Formula; Space group; System; Method; Remark; Result
La3AgGeTe7; No. 173; 600 K; r2SCAN+rVV10; -; "median mean free path of heat-carrying phonons 20 nm; median speed of heat-carrying phonons 1.8 km s⁻¹; median τph (heat carriers) 11 ps"
Sr3CaHf4O12; No. 6; CB electrons; HSE06 + SOC; -; "S at carrier concentration 1e+18 cm⁻³ and T = 900 K -662 μV K⁻¹; S at carrier concentration 1e+19 cm⁻³ and T = 900 K -465 μV K⁻¹; S at carrier concentration 1e+20 cm⁻³ and T = 900 K -277 μV K⁻¹; S at carrier concentration 1e+21 cm⁻³ and T = 900 K -128 μV K⁻¹"
In3CrO6; R-3; at 600 K; r2SCAN+U; -; "100 × F_cubic/F_harmonic at classical thermal displacements 21; 4ph percentage of the scattering rate of heat-carrying modes 6; tunnelling contribution as a percentage of thermal conductivity 9"
CaMg3Si4O12; No. 5; -; r2SCAN; -; elastic stiffness constant C46 10.7 GPa
ScZrAl4; No. 216; -; r2SCAN; -; ħω_max 60 meV
cesium metavanadate; No. 57; CB electrons; r2SCAN + SOC; The electrons are so heavy that they may hop rather than move in bands, which the calculation assumes; "(S²σ/τ)_max at T = 300 K 12 ×10¹⁰ W/(m K² s); (S²σ/τ)_max at T = 600 K 17 ×10¹⁰ W/(m K² s); (S²σ/τ)_max at T = 900 K 18 ×10¹⁰ W/(m K² s)"
magnesium scandium selenide spinel; -; CB electrons; r2SCAN + SOC; -; "maximum S²σ/τ at 300 K for abs(S) ≥ 100 μV/K 2.8 ×10¹⁰ W/(m K² s); maximum S²σ/τ at 600 K for abs(S) ≥ 100 μV/K 25 ×10¹⁰ W/(m K² s)"
Ba3Ti2O7; No. 139; valence-band holes; HSE06 + SOC; -; "S at carrier concentration 1e+18 cm⁻³ and T = 600 K 850 μV K⁻¹; S at carrier concentration 1e+19 cm⁻³ and T = 600 K 652 μV K⁻¹; S at carrier concentration 1e+20 cm⁻³ and T = 600 K 453 μV K⁻¹; S at carrier concentration 1e+21 cm⁻³ and T = 600 K 256 μV K⁻¹"
D1a MoNi4; -; -; r2SCAN; -; ħω_max 36 meV
LaSb3O9; No. 63; 600 K; r2SCAN; -; "phonon frequency below which 50% of the heat is carried 71 cm^-1; phonon frequency below which 90% of the heat is carried 250 cm^-1"
ordered Mg0.5Zn0.5S; No. 115; -; r2SCAN; -; "highest electromechanical coupling k² in the thickness-shear mode 2.5 %; maximum effective transverse piezoelectric stress constant of a clamped thin film 0.25 C/m2; maximum piezoelectric energy-harvesting figure of merit (FOM) 1.0 GPa"
ordered Cd0.5Zn0.5Se; No. 156; -; r2SCAN+rVV10; -; "pressure coefficient dω/dp of the highest optical phonon 5.9 cm-1/GPa; Grüneisen parameter of the highest-frequency mode 1.62; minimum Grüneisen coefficient of vibrational modes with wavenumbers of at least 50 cm-1 1.0; bulk modulus 58 GPa"
Ca2GaRhO5; No. 36; -; r2SCAN; -; "NLO coefficient d_powder 2.24 pm/V; maximum SHG coefficient d for parallel pump and harmonic polarizations 3.39 pm/V; Miller's ratio 0.036 pm/V"
Sb2AsS2; No. 12; valence-band holes; r2SCAN + SOC; The undoped crystal's own electrons and holes change the coefficient by 10 μV/K or more up to 10¹⁸ per cm³ at 600 K and up to 10¹⁹ at 900 K, and the second set's often at heavier doping and lower temperature too. Those values, of which some even have their sign reversed, hang on the gap, and on giving electrons and holes the same relaxation time. r2SCAN usually makes a gap too narrow. HSE06 gives these bands a gap of 0.59 eV; "S at carrier concentration 1e+18 cm⁻³ and T = 300 K 374 μV K⁻¹; S at carrier concentration 1e+19 cm⁻³ and T = 300 K 185 μV K⁻¹; S at carrier concentration 1e+20 cm⁻³ and T = 300 K 57 μV K⁻¹"
lithium gallate; No. 33; CB electrons; HSE06 + SOC; -; "S at carrier concentration 1e+18 cm⁻³ and T = 600 K -472 μV K⁻¹; S at carrier concentration 1e+19 cm⁻³ and T = 600 K -277 μV K⁻¹; S at carrier concentration 1e+20 cm⁻³ and T = 600 K -109 μV K⁻¹"
ZrSeS; No. 156; valence-band holes; HSE06 + SOC; -; "(S²σ/τ)_max at T = 300 K 8.5 ×10¹⁰ W/(m K² s); (S²σ/τ)_max at T = 600 K 25 ×10¹⁰ W/(m K² s); (S²σ/τ)_max at T = 900 K 45 ×10¹⁰ W/(m K² s)"
CoFeAlO4; No. 91; -; r2SCAN+U and HSE06; -; wavenumber of the highest-lying longitudinal polar phonon 737 cm^-1
FeGa2Se4; No. 82; -; r2SCAN; -; net magnetic moment μ 0.00 μ_B/atom
BaPdTeO6; No. 149; -; r2SCAN; -; "frequency of the most intense IR-active phonon 491 cm^-1; maximum IR mode intensity 2955 km/mol; total intensity of the IR-active modes 4965 km/mol; wavenumber of the highest-lying longitudinal polar phonon 678 cm^-1"
Pt2PdIn; P4/mmm; -; r2SCAN; -; "ΔSC 0.021 meV; London magnetic penetration depth 47 nm; coherence length in the superconducting state 2900 nm; γ (with electron-phonon mass enhancement) 11 mJ/(K² mol of formula units); total DOS at the Fermi level (both spins) 0.87 per eV per atom; ħω_p 5.0 eV"
Ca2LaVN4; No. 31; -; r2SCAN; signs depend on the cell's orientation; "frequency-doubling coefficient d33 14.0 pm/V; frequency-doubling coefficient d31 -9.10 pm/V; frequency-doubling coefficient d32 -5.99 pm/V"
Mg6SiO8; No. 225; 300 K; r2SCAN; -; "median mean free path of heat-carrying phonons 42 nm; median speed of heat-carrying phonons 5.6 km s⁻¹; median τph (heat carriers) 7.2 ps"
Ba3GeO; No. 62; -; r2SCAN+rVV10; without LO-TO splitting; highest-frequency Γ mode without LO–TO splitting 306 cm^-1
AgScSnS4; No. 74; -; r2SCAN + SOC; The undoped crystal's own electrons and holes change the coefficient by 10 μV/K or more up to 10¹⁹ per cm³ at 600 K and up to 10²⁰ at 900 K, and the second set's often at heavier doping and lower temperature too. Those values, of which some even have their sign reversed, hang on the gap, and on giving electrons and holes the same relaxation time. r2SCAN usually makes a gap too narrow. HSE06 gives these bands a gap of 0.92 eV; "undoped electrical conductivity over relaxation time along the a axis at 300 K 0.0015 ×10¹⁸ per Ω m s; undoped electrical conductivity over relaxation time along the a axis at 600 K 0.15 ×10¹⁸ per Ω m s; undoped electrical conductivity over relaxation time along the a axis at 900 K 0.84 ×10¹⁸ per Ω m s; undoped electrical conductivity over relaxation time along the b axis at 300 K 0.0016 ×10¹⁸ per Ω m s; undoped electrical conductivity over relaxation time along the b axis at 600 K 0.14 ×10¹⁸ per Ω m s; undoped electrical conductivity over relaxation time along the b axis at 900 K 0.80 ×10¹⁸ per Ω m s"